Calculated properties

## elemental silicon (Si), Ge_Si-V_Si associate, charge +1, spin 1/2, about Cs symmetry, nucleus: Si with 4 Si at 2.36 Å, 5.92 Å from the atom with the most spin, mean of 2 alike
PBEsol on HSE06 geometries results
remark: sensitive to the k-mesh
net spin on the atom (in its Voronoi cell): 0.015 electrons